Simulation summary

Within transition-state theory on rev-vdW-DF2//r²SCAN+rVV10, the reaction Hf(NEtMe)4 → C12H31HfN4* + H* (by C-H scission; Hf(NEtMe)4 = tetrakis(ethylmethylamido)hafnium) at a full inhibitor layer of butanethiol (bound by BuSH → C4H9* + S* + ½ H2; 2.7 per nm²) on bare W(110) (1.48 nm² cell, gas at 10 Pa) (remark: not checked against measurements; a product has no bond to the surface, and might desorb; the inhibitors move aside, over an unknown barrier; with estimated vibrations) is found to have a log kb (base 10, backward reaction, s⁻¹) at 250 °C of 9.3.